First-principles data

Within DFT-PBEsol, a potassium interstitial defect in bixbyite indium sesquioxide [Ia3̄] (most stable configuration on the diffusion path) (remark: a rival form or path lies close; not checked against measurements) is found to have a lowest principal elastic dipole moment at charge +1 and E_F = E_v (positive sign: defect expands the lattice) of 11.6 eV, a middle eigenvalue of the elastic dipole tensor, charge state +1, E_F at the valence band maximum (positive for lattice expansion) of 23.9 eV and an elastic dipole tensor, max. principal value (q = +1, E_F at VBM, > 0 for expansion) of 23.9 eV. Within RPBE, rhenium replacing titanium in TiN (titanium mononitride) (remark: not checked against measurements) is found to have a lowest eigenvalue of the elastic dipole tensor (positive for lattice expansion) of 0.7 eV, a P_2, elastic dipole tensor eigenvalue with P_1 ≤ P_2 ≤ P_3 (positive for expansion) of 1.3 eV and a highest principal component of the elastic dipole tensor, P_max (positive for expansion of the host) of 1.3 eV.